Calculated properties

*CH₃CH(CH₃)OH → *CH₃CH(CH₂)OH + *H on CH₃*-precovered Ru(0001), 5.9 CH₃* nm⁻², slab area 1.02 × 10⁻¹⁴ cm² per cell
functional: optB88-vdW//rev-vdW-DF2
remark: the same calculation in rev-vdW-DF2 missed its lab check on clean surfaces' barriers; any barrier to entering the layer is left out
transition-state level on the energy profile, with the gas-phase reactant as zero: 0.09 eV

step HCOOH* → HCO* + OH* on the (111) surface of rhodium precovered with 1.9 (Cp) per nm², slab area 1.57 × 10⁻¹⁴ cm² per cell
functional: optB88-vdW//rev-vdW-DF2
remark: the same calculation in rev-vdW-DF2 missed its lab check on clean surfaces' barriers; any barrier to entering the layer is left out
transition-state level on the energy profile, with the gas-phase reactant as zero: -0.42 eV